Calculated properties

When the complex formed by a missing gallium atom and a scandium-for-gallium substitution in alpha-gallium mononitride (charge -2, spin 1/2, about C1 symmetry, nucleus: Ga with 4 N at 1.92 to 1.96 Å, 1.92 Å from the atom with the most spin, the higher in isotropic coupling's size of 2 such) is calculated with r2SCAN on HSE06 geometries, the quadrupole coupling eQVzz/h of ⁶⁹Ga is 13.7 MHz and the net spin on the atom (in its Voronoi cell) is -0.006 electrons.
We ran PBEsol on HSE06 geometries on the complex formed by a tin-for-gallium substitution and a carbon-for-oxygen substitution in beta-gallium sesquioxide in C2/m (charge 0, spin 1/2, on the Ga site with 6 O at a mean 2.00 Å and the O site with 3 Ga at a mean 1.87 Å, about Cs symmetry, nucleus: Ga with 3 O at 1.86 to 1.89 Å and 1 C at 1.87 Å, 1.87 Å from the atom with the most spin, mean of 2 alike) (remark: this charge is never the stable one) and found that its quadrupole coupling eQVzz/h of ⁶⁹Ga is -36.9 MHz and its net spin on the atom (in its Voronoi cell) is 0.013 electrons.
When the complex formed by a tin-for-gallium substitution and a lithium-for-zinc substitution in indium gallium zinc oxide in P2/m (Ga and Zn ordered in rows, charge +1, spin 1/2, about C1 symmetry, nucleus: Ga with 5 O at 1.85 to 2.12 Å, 1.97 Å from the atom with the most spin) is calculated with DFT-HSE06, the quadrupole coupling eQVzz/h of ⁶⁹Ga is 22.7 MHz, the field-gradient asymmetry η is 0.57, the net spin on the atom (in its Voronoi cell) is -0.010 electrons, the net s spin on the atom (in its PAW sphere) is -0.004 electrons, the net p spin on the atom (in its PAW sphere) is -0.009 electrons and the net d spin on the atom (in its PAW sphere) is -0.001 electrons.